First-principles data

According to r2SCAN-D4//ωB97X-D3(BJ), the dissociative (e,2e) reaction of gas-phase BF3 leading to neutral BF2 and the F⁺ ion (remark: not checked against measurements) has a thermodynamic energy threshold E_thr at 0 K of 24.65 eV. According to r2SCAN-D4//ωB97X-D3(BJ), the gas-phase dissociative electron attachment e⁻ + SbHCl → SbCl⁻ + H (remark: not checked against measurements) has a thermodynamic energy threshold E_thr at 0 K of 1.03 eV. At the B2GP-PLYP-D3(BJ)//ωB97X-D3(BJ) level, dissociative electron capture by gaseous WH2Cl to give WH2 + Cl⁻ (remark: not checked against measurements) shows a thermodynamic energy threshold E_thr at 0 K of 1.02 eV. According to B2GP-PLYP-D3(BJ)//ωB97X-D3(BJ), dissociative ionization of gas-phase AlCl(NCO) by electron impact to give Al(NCO)⁺ + Cl + 2e⁻ (remark: not checked against measurements) has a thermodynamic energy threshold E_thr at 0 K of 12.07 eV. At the r2SCAN-D4//ωB97X-D3(BJ) level, NCO⁻ formation from gaseous Zr(NCO)4 by electron-induced ion-pair dissociation, leaving Zr(NCO)3⁺ (remark: not checked against measurements) shows a thermodynamic energy threshold E_thr at 0 K of 8.90 eV. At the r2SCAN-D4//ωB97X-D3(BJ) level, dissociative electron capture by gaseous RuHCl3 to give RuCl3 + H⁻ (remark: not checked against measurements; a ground state's spin is unsure) shows a thermodynamic energy threshold E_thr at 0 K of 1.63 eV. At the CCSD(T)//ωB97X-D3(BJ) level, the reaction B(SiH3)3(g) + e⁻ → B(SiH3)2(g) + SiH3⁺(g) + 2e⁻ (remark: not checked against measurements) shows a thermodynamic energy threshold E_thr at 0 K of 11.56 eV. At the r2SCAN-D4//ωB97X-D3(BJ) level, the gas-phase DEA channel AlF3(thf) + e⁻ → AlF3⁻ + THF (thf: tetrahydrofuran) (remark: not checked against measurements) shows a thermodynamic energy threshold E_thr at 0 K of 0.63 eV. At the B2GP-PLYP-D3(BJ)//ωB97X-D3(BJ) level, the dissociative (e,2e) reaction of gas-phase ScCl2(SH) leading to neutral ScCl(SH) and the Cl⁺ ion (remark: not checked against measurements) shows a thermodynamic energy threshold E_thr at 0 K of 18.15 eV. According to CCSD(T)//ωB97X-D3(BJ), the gas-phase ion-pair formation e⁻ + Mg(NEtMe)(OH) → Mg(NEtMe)⁺ (rearranged) + OH⁻ + e⁻ (remark: not checked against measurements) has a thermodynamic energy threshold E_thr at 0 K of 9.60 eV. According to CCSD(T)//ωB97X-D3(BJ), the gas-phase dissociative electron attachment e⁻ + SnMe2(SiH3) → SnMe(SiH3)⁻ + CH3 (remark: not checked against measurements) has a thermodynamic energy threshold E_thr at 0 K of 0.41 eV. According to CCSD(T)//ωB97X-D3(BJ), the gas-phase dissociative ionization e⁻ + GeF2(NH2) → GeF(NH2)⁺ + F + 2 e⁻ (remark: not checked against measurements) has a thermodynamic energy threshold E_thr at 0 K of 12.85 eV. At the B2GP-PLYP-D3(BJ)//ωB97X-D3(BJ) level, the gas-phase dissociative ionization e⁻ + SiCl2(py) → SiCl(py) + Cl⁺ + 2 e⁻ (py: pyridine) (remark: not checked against measurements) shows a thermodynamic energy threshold E_thr at 0 K of 17.08 eV. According to CCSD(T)//ωB97X-D3(BJ), the gas-phase dissociative ionization e⁻ + GeF(OH) → GeF⁺ + OH + 2 e⁻ (remark: not checked against measurements) has a thermodynamic energy threshold E_thr at 0 K of 12.15 eV. At the B2GP-PLYP-D3(BJ)//ωB97X-D3(BJ) level, the gas-phase ion-pair formation e⁻ + ScCl2(OMe) → ScCl2⁻ + OCH3⁺ (rearranged) + e⁻ (remark: not checked against measurements) shows a thermodynamic energy threshold E_thr at 0 K of 10.85 eV. At the PBE0-D3(BJ)//ωB97X-D3(BJ) level, the gas-phase dissociative electron attachment e⁻ + Rh(C5Me5)(CO) → Rh(CO) + C5Me5⁻ (remark: not checked against measurements; a ground state's spin is unsure) shows a thermodynamic energy threshold E_thr at 0 K of 1.64 eV.